Simulation summary

Compound & Symmetry & System & Theory & Calculated energy band gap [eV] \\
\hline
ordered ZnZr0.5Ti0.5O3 & C2/m & under biaxial strain of -1% in the (001) plane & DFT-LDA & 2.16 \\